Calculated properties

crystal  system  functional  remark  result
amorphous Hf51Ti49 oxide  -  r²SCAN with HSE06's shift  a learned potential made the glass  theoretical E_Tauc 4.167 eV; n(633 nm) 2.278
AlLaHfOxNy glass (Al:La:Hf = 46:30:24, O:N = 70:30)  -  r²SCAN+rVV10  a learned potential made the glass  ρ 5.961 g/cm^3; modulus of elasticity 119.854 GPa; average cation coordination number 5.280; average bond length 2.170 Å; energy of formation -2.872 eV per atom
O0.6La0.4 glass  Cl interstitial, mean over sites  HSE06  this method missed its lab check; a learned potential made the glass  vertical transition level (0 → -1) relative to the valence band maximum 2.65 eV; 0 → -1 charge transition level below the conduction band bottom, atoms fixed in the relaxed structure of charge state 0 2.10 eV
amorphous Sn79Ge16Ga5 oxide  -  r²SCAN+rVV10  a learned potential made the glass; this method failed its lab check; its conductivities tend to be low  vibrational thermal conductivity at 100 K in the Allen–Feldman model 0.417 W/(m·K); vibrational thermal conductivity at 150 K in the Allen–Feldman model 0.557 W/(m·K); vibrational thermal conductivity at 200 K in the Allen–Feldman model 0.654 W/(m·K); vibrational thermal conductivity at 250 K in the Allen–Feldman model 0.723 W/(m·K); vibrational thermal conductivity at 400 K in the Allen–Feldman model 0.832 W/(m·K); vibrational thermal conductivity at 500 K in the Allen–Feldman model 0.866 W/(m·K)